Calculated properties

[r²SCAN on r²SCAN+rVV10 geometries] clean NiSi(010) surface (indexed in Pnma with b as the shortest axis), Si atom (in FSi; bonded to F, and to Ni and 2 Si of the surface) of reacted SiF2 (split into FSi (on Ni and Si) and F (on Si)), surface coverage 0.89 nm⁻² (remark: the thin slab distorts; the surface is metastable, as it has a lower form; other products may be lower): ground-state Bader charge of Si = 1.04 e, atoms-in-molecules (AIM) charge on Si with the core vacancy present and its charge counted = 0.17 e, screening electrons gained by the adsorbate with the core hole (Bader count, which overstates charge transfer) = 1.79
[r²SCAN on r²SCAN+rVV10 geometries] Si(111) slab with every first-layer Si singly terminated by H, surface Si atom (bonded to H and 2 Si, and to O of the adsorbate; 0.3 Å above the adsorbate-free surface's top heavy atom) beside reacted MoO2Cl2 (split into Cl2MoO (on H and Si) and O (on Si)), surface coverage 0.87 nm⁻² (remark: other products may be lower): ground-state Bader charge of Si = 1.33 e, atoms-in-molecules (AIM) charge on Si with the core vacancy present and its charge counted = 0.34 e
[r²SCAN] alpha-quartz SiO2, pair made of As on the Si site and an O interstitial, charge +1, atom: Si with 4 O at 1.60 to 1.69 Å, 3.1 Å from the defect: ground-state Bader charge of Si = 3.23 e, Δq_Bader(Si) relative to the pristine bulk = 0.00 e
[r²SCAN] beta-Si3N4 [P63/m, No. 176], Ta on the Si site, charge +1, atom: Si with 4 N at 1.72 to 1.76 Å, 3.0 Å from the defect: ground-state Bader charge of Si = 3.09 e, Δq_Bader(Si) relative to the pristine bulk = 0.01 e
[r²SCAN on r²SCAN+rVV10 geometries] (0001)-oriented α-Al2O3 with its surface hydroxylated to 15.3 bridging OH per nm², Si atom (in Cl5Si2; bonded to 2 Cl and Si, and to 3 O of the surface) of the adsorbed product of the step O-H* + Si2Cl6 → O-Si(SiCl3)Cl2* + HCl (SiCl3 = trichlorosilyl), surface coverage 0.73 nm⁻² (remark: the product may have lower forms): ground-state Bader charge of Si = 2.72 e, atoms-in-molecules (AIM) charge on Si with the core vacancy present and its charge counted = 1.90 e, screening electrons gained by the adsorbate with the core hole (Bader count, which overstates charge transfer) = 0.47
[r²SCAN] monoclinic HfO2 [P21/c], Si on Hf's site next to interstitial O, charge -2, on the O site with 3 Hf at 2.04 to 2.14 Å, atom: Si with 4 O at 1.63 to 1.69 Å, part of the defect: ground-state Bader charge of Si = 3.16 e
[r²SCAN on r²SCAN+rVV10 geometries] clean Rh(111), Si atom (bonded to 2 N and 2 C) of intact adsorbed SiMe2(NMe2)2, surface coverage 1.01 nm⁻² (remark: the hole is probably overscreened in this small cell): atoms-in-molecules (AIM) charge on Si with the core vacancy present and its charge counted = 2.28 e, screening electrons gained by the adsorbate with the core hole (Bader count, which overstates charge transfer) = 0.52
[r²SCAN on r²SCAN+rVV10 geometries] ZrO2(-111) (monoclinic, clean surface), Si atom (in H2ISi; bonded to 2 H and I, and to O of the surface) of reacted SiH2I2 (split into H2ISi (on O and Zr) and I (on Zr)), surface coverage 0.75 nm⁻² (remark: other products may be lower): ground-state Bader charge of Si = 2.67 e, atoms-in-molecules (AIM) charge on Si with the core vacancy present and its charge counted = 1.91 e, screening electrons gained by the adsorbate with the core hole (Bader count, which overstates charge transfer) = 0.30
[r²SCAN on r²SCAN+rVV10 geometries] H:Si0.5Ge0.5(100)-(2×1) with both atoms of every dimer singly H-terminated, surface Si atom (bonded to H and 2 Ge, and to O of the adsorbate; 0.3 Å above the adsorbate-free surface's top heavy atom) beside reacted N2O (split into N2 (with no bond to the surface) and O (on Si)), surface coverage 0.82 nm⁻² (remark: one random arrangement of the alloy; other products may be lower): ground-state Bader charge of Si = 1.73 e, atoms-in-molecules (AIM) charge on Si with the core vacancy present and its charge counted = 0.96 e
[r²SCAN] 4H-SiC, Si interstitial, 4H polytype, charge +4, atom: Si with 4 C at 1.82 to 1.83 Å and 6 Si at 2.39 to 2.40 Å, part of the defect: ground-state Bader charge of Si = 2.90 e
[r²SCAN on r²SCAN+rVV10 geometries] clean Ru(0001), Si atom (bonded to O and 3 C) of intact adsorbed SiMe3(OH), surface coverage 0.99 nm⁻²: ground-state Bader charge of Si = 2.89 e
[r²SCAN on r²SCAN+rVV10 geometries] (110) surface of molybdenum with a 2×1 superstructure of oxygen in threefold hollows at half-monolayer coverage, Si atom (bonded to O and 3 C) of intact adsorbed SiMe3(OMe), surface coverage 0.89 nm⁻² (remark: at best metastable, as a reacted form is lower): ground-state Bader charge of Si = 2.87 e
[r²SCAN on r²SCAN+rVV10 geometries] pristine RuAl (110) facet, Si atom (in SiH; bonded to H, and to 2 Ru of the surface) of reacted SiH2 (split into SiH (on Ru) and H (on Ru)), surface coverage 1.00 nm⁻² (remark: other products may be lower): ground-state Bader charge of Si = 1.07 e, atoms-in-molecules (AIM) charge on Si with the core vacancy present and its charge counted = -0.08 e, screening electrons gained by the adsorbate with the core hole (Bader count, which overstates charge transfer) = 1.80
[r²SCAN on r²SCAN+rVV10 geometries] pristine TiN (100) facet, Si atom (bonded to 3 Cl, and to N of the surface) of intact adsorbed Si2Cl6, surface coverage 0.86 nm⁻² (remark: partly dissociated, with a bond stretched by over 18%): ground-state Bader charge of Si = 1.51 e, atoms-in-molecules (AIM) charge on Si with the core vacancy present and its charge counted = 1.16 e, screening electrons gained by the adsorbate with the core hole (Bader count, which overstates charge transfer) = 0.95
[r²SCAN on r²SCAN+rVV10 geometries] clean W(110), Si atom (in H7NSi3; bonded to 2 H and N, and to 2 W of the surface; Si-N 1.82 Å, Si-surface W 2.53 to 2.65 Å) of reacted trisilylamine (split into H8NSi3 (on W) and H (on W)), surface coverage 0.88 nm⁻² (remark: other products may be lower): ground-state Bader charge of Si = 1.94 e, atoms-in-molecules (AIM) charge on Si with the core vacancy present and its charge counted = 1.02 e, screening electrons gained by the adsorbate with the core hole (Bader count, which overstates charge transfer) = 1.25
[r²SCAN on r²SCAN+rVV10 geometries] clean CoSi2(111) surface with Si–Co–Si trilayer termination, Si atom (bonded to 3 C and N) of intact adsorbed SiMe3(NMe2), surface coverage 0.91 nm⁻²: ground-state Bader charge of Si = 2.83 e
[r²SCAN on r²SCAN+rVV10 geometries] bare C54-TiSi2(001), Si atom (bonded to N and 3 C) of intact adsorbed SiMe3(NMe2), coverage 0.64 per nm² (remark: the thin slab distorts; the surface is metastable, as it has a lower form; a bond of the surface opens; the hole is probably overscreened in this small cell): atoms-in-molecules (AIM) charge on Si with the core vacancy present and its charge counted = 2.00 e, screening electrons gained by the adsorbate with the core hole (Bader count, which overstates charge transfer) = 0.29